Calculated properties

Formula, Symmetry, Theory, Remark, E_form [eV atom⁻¹]
Sc5Co4Pd, P4/mmm, DFT (r2SCAN), -, -0.39
monoclinic YNbO4, -, DFT-LDA, -, -3.61
MgLa2HfO6, R-3, MACE-MPA-0 (machine-learned potential), -, -3.51
HfSnSe4, Cmmm, hybrid DFT (HSE06), doubtful: it includes the strain energy of another functional's geometry, -0.77
chalcopyrite ZnGeN2, -, DFT (PBEsol), -, -0.33
LaHfN2, R-3m, PET-OMAD-S (machine-learned potential), -, -1.63
Mg2BC2, I4/mmm, MS-B86bl, -, 0.15
Zn3SnSe4, I-42m, AM05, -, -0.47